First-principles data

r²SCAN predicts that Ba3Bi5O12 (No. 1) has a net spin moment of 0.00 μB per atom.

r²SCAN gives rubidium orthovanadate (No. 4) a net spin moment of 0.00 μB per atom.

r2SCAN+rVV10 gives Bi2AlI5 (No. 11) a net spin moment of 0.00 μB per atom.

r²SCAN predicts that Cs2LiLaBi2 (No. 137) has a net spin moment of 0.00 μB per atom.